With r²SCAN, we obtain for PtPd5Zr6 (P-1) a volume of 18.6 Å³/atom.
Calculations on UIn3Na3Se8 (R-3m) with r²SCAN+rVV10 yield a volume of 25.5 Å³/atom.